AlB (Cmcm) by r2SCAN → volume per atom 9.9 Å³ per atom
(001) tetragonal ThGeSe surface (I4/mmm, #139) by r2SCAN+rVV10 → WF 4.47 eV
rhombohedral WCrB6 (R3m, #160) by r2SCAN → density ρ 7.24 g/cm^3, signed distance to the hull of all other phases (positive above) 81 meV/atom, atomization energy per atom 6.30 eV per atom, total DOS at the Fermi energy 0.11 per eV per atom
cubic magnesium oxide (Fm-3m, #225) by r2SCAN → r2SCAN electronic dielectric constant 2.99 [expt.: electronic permittivity 2.964 (cubic)]